[HSE12+SOC] InGa₃PSb₃ (P3m1, No. 156), +1% uniaxial strain parallel to [0001]: calculated min. direct gap = 0.261 eV, energy relative to the unstrained structure = 1.047 meV/atom, σ (uniaxial, tension positive) = 1.187 GPa
[Stillinger-Weber (force field)] Hg2ZnSeTe2 (Imm2): G_Hill = 17.23 GPa, Hill-averaged Young's modulus = 46.26 GPa, Poisson's ratio νH in the Hill approximation = 0.342, polycrystalline P-wave velocity = 3.109 km/s, transverse acoustic velocity vT in polycrystalline form = 1.523 km/s, Debye temperature from elastic wave velocities = 164.2 K
[DFT-HSE06] Y₂H₂O₂SeS (Pm, No. 6), using the In₂H₂O₂SeS cell parameters: calculated min. direct gap = 3.422 eV
[r2SCAN+D3(BJ)] Cu2ZrCl6 (R3): formation enthalpy = -1.4 eV atom⁻¹
[DFT-HSE06] Ba2SrAl2AsP3 (Cm): conduction-band effective mass = 0.34 mₑ
[r2SCAN+D3(BJ)] ZrSn₂S₃Se₃ (P3m1, No. 156), +0.75% uniaxial strain parallel to [112̄0]: frequency of the lowest Γ-point optical mode (negative values denote imaginary frequencies) = 20.48 cm-1
[DFT-HSE06] Ta₃RuVN₅ (P3m1, No. 156): formation enthalpy = -0.7 eV atom⁻¹
[DFT-PBEsol] SrMgZnGa₂ (I4̄m2, No. 119), under 3 GPa pressure: mean atomic volume = 20 Å³/atom
[DFT-HSE06] Tl2WO4 (I-42m): calculated min. direct gap = 4.566 eV
[DFT-PBEsol] Ag₂MnGeS₄ (I4̄, No. 82): formation enthalpy = -0.3 eV atom⁻¹
[DD-r2SCANH] MgTiIrGa (F4̄3m, No. 216), -1% uniaxial strain parallel to [111]: calculated bandgap energy = 1.5 eV
[PET-MAD-S 1.6 (machine-learned potential)] V₄Nb (R3̄m, No. 166): G_Hill = 23.49 GPa, Hill-averaged Young's modulus = 66.69 GPa, c11 = 164.1 GPa, c12 = 119.7 GPa, c13 = 129.3 GPa, c33 = 158.4 GPa